Simulation summary

[r2SCAN] Si [Fd-3m], ordered alloy with As on 1 of 16 Si sites, neutral Si15As cell of symmetry F-43m, in shear on (111) along [11-2], other stresses relaxed (remark: on a k-mesh that may miss the band edges): theoretical band gap at 36.7% shear strain (highest occupied to lowest unoccupied level, zero if the dopant adds carriers) = 0.00 eV, theoretical band gap at 38.5% shear strain (highest occupied to lowest unoccupied level, zero if the dopant adds carriers) = 0.00 eV, theoretical band gap at 42% shear strain (highest occupied to lowest unoccupied level, zero if the dopant adds carriers) = 0.00 eV, theoretical band gap at 45.5% shear strain (highest occupied to lowest unoccupied level, zero if the dopant adds carriers) = 0.00 eV, theoretical band gap at 49% shear strain (highest occupied to lowest unoccupied level, zero if the dopant adds carriers) = 0.00 eV